Calculated properties

1. a-SiO2 (4.1 OH/nm²), surface O atom (bonded to Si, and to Si of the adsorbate; 0.4 Å below the adsorbate-free surface's top heavy atom; one of 2 alike) beside the adsorbed product of the step O-H* + O-SiPh(OMe)2* → (O)2SiPh(OMe)* + MeOH (earlier: SiPh(OMe)3 binds at O-H and loses OMe as MeOH), 0.69 nm⁻² coverage: r2SCAN+rVV10 (remark: one small patch, and a learned potential made the glass; the surface is metastable, as it has a lower form; the product may have lower forms) bond length O-Si 1.62 Å, bond length O-Si (to the adsorbate) 1.63 Å